Computed values

Within r²SCAN, MnTi<sub>2</sub>Hf in Immm, No. 71 is found to have a reflectance at a wavelength of 450 nm of 59 %, a reflectance at a wavelength of 550 nm of 57 %, a reflectance at a wavelength of 633 nm of 57 % and a reflectance at a wavelength of 650 nm of 57 %.